## triclinic perovskite BiNiO₃
r2SCAN+U, with HSE06's ε∞ results
highest vibration at Γ, with the longitudinal shift: 589 cm⁻¹
largest principal refractive index: 2.65

## double perovskite Ba₂MnMoO₆
r2SCAN+U, with HSE06's ε∞ results
highest vibration at Γ, with the longitudinal shift: 775 cm⁻¹
largest principal refractive index: 2.17

## rhombohedral BiFeO₃
r2SCAN+U, with HSE06's ε∞ results
highest vibration at Γ, with the longitudinal shift: 654 cm⁻¹

## popovite (Cu₅O₂(AsO₄)₂)
r2SCAN+U, with HSE06's ε∞ results
highest vibration at Γ, with the longitudinal shift: 896 cm⁻¹
static birefringence: 0.639